DFT results

crystal & space group & functional & result \\
\hline
Cr3Li4Ni2O9 & C2, no. 5 & r²SCAN+U & magnetic moment 0.67 μB per atom \\
CuAl2-type RhZr2 & - & r2SCAN & K_0 121 GPa \\
Ni3PdO4 & Pm-3m & r²SCAN linear response, mean field & mean-field T_N from linear-response exchange constants 1103 K \\
K3TaTe4 & I-43m, no. 217 & r2SCAN & magnetic moment 0.00 μB per atom \\